Calculated properties

* FePt2Sb (iron platinum antimonide) (I4/mmm): r2SCAN density of states within about 0.2 eV of the Fermi energy 0.613 states/eV per atom, average Fermi velocity 3.318 10⁵ m/s, spin polarization P close to the Fermi level -34.17 %, maximum local spin moment 3.010 μB
* Ta2WZrC4 (Cmmm), on the lattice of Ta2WTiC4: LAK density of states within about 0.2 eV of the Fermi energy 0.266 states/eV per atom
* ZrReS4 (zirconium rhenium sulfide) (Cm): LDA density of states within about 0.2 eV of the Fermi energy 0.301 states/eV per atom
* Mg3Y3AuSi2 (magnesium yttrium gold silicide) (P-62m): OFR2 density of states within about 0.2 eV of the Fermi energy 0.267 states/eV per atom
* YPd2Al3 (P6/mmm), +3% biaxial strain in the (10-10) plane, other dimensions held: PBEsol+SOC density of states within about 0.2 eV of the Fermi energy 0.435 states/eV per atom
* BaAuGe2 (barium gold germanide) (R-3m): HSE06 density of states within about 0.2 eV of the Fermi energy 0.266 states/eV per atom, average Fermi velocity 7.785 10⁵ m/s
* Cu3Au-type Pt3Ti, +2% axial strain along [111] at fixed cross-section: optB86b-vdW density of states within about 0.2 eV of the Fermi energy 0.471 states/eV per atom, average Fermi velocity 2.383 10⁵ m/s, elastic strain energy 7.795 meV per atom, axial stress under uniaxial loading (tensile positive) 8.203 GPa
* zirconium ditelluride (ZrTe2) (R-3m), +2.4% axial strain along [11-20] at fixed cross-section: vdW-DF3-opt2 density of states within about 0.2 eV of the Fermi energy 0.296 states/eV per atom, average Fermi velocity 4.840 10⁵ m/s, elastic strain energy 3.359 meV per atom, axial stress under uniaxial loading (tensile positive) 1.464 GPa
* Ti4ZnInN2 (titanium zinc indium nitride) (P-6m2): HSE06 density of states within about 0.2 eV of the Fermi energy 0.320 states/eV per atom, shear modulus (VRH average) 108.3 GPa, Hill Young's modulus EH 263.4 GPa, elastic constant C11 305.6 GPa, elastic constant C12 82.03 GPa, elastic constant C13 85.45 GPa
* Mg5Ni (P4/mmm): PBEsol density of states within about 0.2 eV of the Fermi energy 0.437 states/eV per atom
* AlZn3 (R-3m): MS2 density of states within about 0.2 eV of the Fermi energy 0.286 states/eV per atom, average Fermi velocity 13.82 10⁵ m/s
* Ti6AlSb2 (titanium aluminum antimonide) (P-62m): PBEsol density of states within about 0.2 eV of the Fermi energy 0.474 states/eV per atom, shear modulus (VRH average) 54.28 GPa, Hill Young's modulus EH 141.5 GPa, elastic constant C11 204.8 GPa, elastic constant C12 95.39 GPa, elastic constant C13 91.57 GPa